Task: estimate the PBEsol+DMFT result for Bi-site Pd (PdBi) in monoclinic Ba<sub>2</sub>BiTaO<sub>6</sub> (1 in 4).
Answer: largest paramagnetic-state d-shell local moment at long times 0.785 Bohr magnetons and maximum short-time (τ = 0) d-shell moment 1.213 Bohr magnetons

Task: estimate the PET-OMat-S (machine-learned potential) result for Rh-site Pt (PtRh) in CrRh<sub>2</sub>Sn [P4/mmm] (1 in 16).
Answer: substitutional energy -0.14 eV